When PdZr2As3 [P-4m2, No. 115] is calculated with DFT (PBEsol), the elastic constant C33 is 195.6 GPa, the elastic constant C44 is 25.65 GPa, the Poisson's ratio (Hill average) is 0.353, the longitudinal speed of sound in a polycrystal is 4.966 km/s, the transverse speed of sound in a polycrystal is 2.366 km/s and the elastic Debye temperature is 300.7 K.

We ran DFT (PBEsol) on AgLaCa2F8 [I4/mmm, No. 139] and found that its elastic constant C33 is 151.1 GPa, its elastic constant C44 is 27.24 GPa, its Poisson's ratio (Hill average) is 0.335, its longitudinal speed of sound in a polycrystal is 5.127 km/s, its transverse speed of sound in a polycrystal is 2.557 km/s and its elastic Debye temperature is 350.9 K.

When Cs4STe [R-3m] is calculated with DFT (PBEsol), the elastic constant C33 is 20.43 GPa, the elastic constant C44 is 5.95 GPa, the Poisson's ratio (Hill average) is 0.342, the longitudinal speed of sound in a polycrystal is 2.248 km/s, the transverse speed of sound in a polycrystal is 1.101 km/s and the elastic Debye temperature is 100.1 K.

When Ti4AgSiN2 [P-6m2] is calculated with DFT (PBEsol), the elastic constant C33 is 306.6 GPa, the elastic constant C44 is 74.42 GPa, the Poisson's ratio (Hill average) is 0.289, the longitudinal speed of sound in a polycrystal is 7.022 km/s, the transverse speed of sound in a polycrystal is 3.823 km/s and the elastic Debye temperature is 545.5 K.

When AlGaPbS4 [P4/nbm, No. 125] is calculated with CAM-B3LYP, the elastic constant C33 is 119.8 GPa, the elastic constant C44 is 20.33 GPa, the Poisson's ratio (Hill average) is 0.272, the longitudinal speed of sound in a polycrystal is 4.015 km/s, the transverse speed of sound in a polycrystal is 2.246 km/s and the elastic Debye temperature is 257.2 K.

When Pd5PtAs [P4/mmm, No. 123] is calculated with DFT (PBEsol), the elastic constant C33 is 263.9 GPa, the elastic constant C44 is 66.58 GPa, the Poisson's ratio (Hill average) is 0.365, the longitudinal speed of sound in a polycrystal is 4.685 km/s, the transverse speed of sound in a polycrystal is 2.159 km/s and the elastic Debye temperature is 291.6 K.

When Ge3Sn [R3m] is calculated with DFT (PBEsol), the elastic constant C33 is 121.1 GPa, the elastic constant C44 is 32.78 GPa, the Poisson's ratio (Hill average) is 0.245, the Vickers hardness (empirical estimate) is 5.401 GPa, the longitudinal speed of sound in a polycrystal is 4.416 km/s and the transverse speed of sound in a polycrystal is 2.566 km/s.

When CuHg2BS4 [I-4] is calculated with r2SCAN meta-GGA, the elastic constant C33 is 96.40 GPa, the elastic constant C44 is 39.51 GPa, the Poisson's ratio (Hill average) is 0.336, the longitudinal speed of sound in a polycrystal is 4.306 km/s, the transverse speed of sound in a polycrystal is 2.141 km/s and the elastic Debye temperature is 266.8 K.

We ran HSE06 hybrid DFT on In3Ti4 [P6/mmm, No. 191] and found that its elastic constant C33 is 209.6 GPa, its elastic constant C44 is 77.00 GPa, its Poisson's ratio (Hill average) is 0.212, its longitudinal speed of sound in a polycrystal is 5.605 km/s, its transverse speed of sound in a polycrystal is 3.389 km/s and its elastic Debye temperature is 418.9 K.

We ran DFT (PBEsol) on scheelite-type silver(I) perrhenate and found that its elastic constant C33 is 72.87 GPa, its elastic constant C44 is 8.40 GPa, its Poisson's ratio (Hill average) is 0.400, its longitudinal speed of sound in a polycrystal is 2.916 km/s, its transverse speed of sound in a polycrystal is 1.193 km/s and its elastic Debye temperature is 169.0 K.

When ordered ZnS0.4Se0.4Te0.2 [I-4m2, No. 119] is calculated with DFT (PBEsol), the elastic constant C33 is 87.98 GPa, the elastic constant C44 is 39.20 GPa, the Poisson's ratio (Hill average) is 0.307, the longitudinal speed of sound in a polycrystal is 4.551 km/s, the transverse speed of sound in a polycrystal is 2.401 km/s and the elastic Debye temperature is 284.9 K.

We ran DFT (PBEsol) on InAlSe3 [R3c] and found that its elastic constant C33 is 110.1 GPa, its elastic constant C44 is 23.60 GPa, its Poisson's ratio (Hill average) is 0.322, its longitudinal speed of sound in a polycrystal is 4.423 km/s, its transverse speed of sound in a polycrystal is 2.266 km/s and its elastic Debye temperature is 267.0 K.

In experiments on MoB2 (phase not stated), the Debye temperature is 534 K (calorimetric, low-temperature heat capacity). When molybdenum diboride [P63/mmc, No. 194] is calculated with DFT (PBEsol), the elastic constant C33 is 704.2 GPa, the elastic constant C44 is 234.5 GPa, the Poisson's ratio (Hill average) is 0.204, the longitudinal speed of sound in a polycrystal is 9.315 km/s, the transverse speed of sound in a polycrystal is 5.683 km/s and the elastic Debye temperature is 897.9 K.

When CaTiPt2Al [I-4m2] is calculated with DFT (PBEsol), the elastic constant C33 is 198.9 GPa, the elastic constant C44 is 34.82 GPa, the Poisson's ratio (Hill average) is 0.377, the longitudinal speed of sound in a polycrystal is 4.266 km/s, the transverse speed of sound in a polycrystal is 1.896 km/s and the elastic Debye temperature is 239.1 K.

When BaMgPtGe2 [I-4m2] is calculated with DFT (PBEsol), the elastic constant C33 is 108.6 GPa, the elastic constant C44 is 50.09 GPa, the Drude plasma energy (mean over directions) is 4.038 eV, the Drude plasma energy (in the basal plane) is 4.124 eV, the Drude plasma energy (along c) is 3.861 eV and the resistivity times mean free path, ρλ (mean over directions) is 18.98 10⁻¹⁶ Ω m².

When ordered TiS0.5SeTe0.5 [P3m1, No. 156] is calculated with rVV10, the elastic constant C33 is 44.26 GPa, the elastic constant C44 is 7.59 GPa and the Poisson's ratio (Hill average) is 0.285.

We ran optB86b-vdW on Pd3NbMg2 [P4/mmm, No. 123] and found that its elastic constant C33 is 157.8 GPa, its elastic constant C44 is 82.73 GPa, its Poisson's ratio (Hill average) is 0.303, its longitudinal speed of sound in a polycrystal is 5.059 km/s, its transverse speed of sound in a polycrystal is 2.691 km/s and its elastic Debye temperature is 356.8 K.

When CaNiPN [P4/nmm] is calculated with HSE06 hybrid DFT, the elastic constant C33 is 286.0 GPa, the elastic constant C44 is 77.44 GPa, the Poisson's ratio (Hill average) is 0.285, the longitudinal speed of sound in a polycrystal is 6.970 km/s, the transverse speed of sound in a polycrystal is 3.823 km/s and the elastic Debye temperature is 534.0 K.

When Ti2PtPdCu2Al2 [P-4m2] is calculated with DFT (PBEsol), the elastic constant C33 is 187.4 GPa, the elastic constant C44 is 97.19 GPa, the Poisson's ratio (Hill average) is 0.377, the longitudinal speed of sound in a polycrystal is 5.206 km/s, the transverse speed of sound in a polycrystal is 2.314 km/s and the elastic Debye temperature is 322.0 K.

We ran DFT (PBEsol) on BeAg2SiSe4 [I-4] and found that its elastic constant C33 is 75.84 GPa, its elastic constant C44 is 21.23 GPa, its Poisson's ratio (Hill average) is 0.362, its longitudinal speed of sound in a polycrystal is 4.131 km/s, its transverse speed of sound in a polycrystal is 1.924 km/s and its elastic Debye temperature is 231.1 K.

When Sc2P [P4/nmm, No. 129] is calculated with DFT (PBEsol), the elastic constant C33 is 244.3 GPa, the elastic constant C44 is 69.43 GPa, the Drude plasma energy (mean over directions) is 3.160 eV, the Drude plasma energy (in the basal plane) is 3.740 eV, the Drude plasma energy (along c) is 1.409 eV and the resistivity times mean free path, ρλ (mean over directions) is 15.65 10⁻¹⁶ Ω m².

When CoPtSi4 [P4/mmm] is calculated with BEEF-vdW, the elastic constant C33 is 216.3 GPa, the elastic constant C44 is 58.45 GPa, the Poisson's ratio (Hill average) is 0.364, the longitudinal speed of sound in a polycrystal is 5.596 km/s, the transverse speed of sound in a polycrystal is 2.588 km/s and the elastic Debye temperature is 356.1 K.

When Ru2Re [P63/mmc, No. 194] is calculated with DFT (PBEsol), the elastic constant C33 is 713.2 GPa, the elastic constant C44 is 208.9 GPa, the Drude plasma energy (mean over directions) is 7.194 eV, the Drude plasma energy (in the basal plane) is 7.343 eV, the Drude plasma energy (along c) is 6.885 eV and the resistivity times mean free path, ρλ (mean over directions) is 6.131 10⁻¹⁶ Ω m².

We ran rVV10 on ordered SnS0.5Se0.5Te [P3m1, No. 156] and found that its elastic constant C33 is 23.24 GPa, its elastic constant C44 is 7.72 GPa and its Poisson's ratio (Hill average) is 0.357.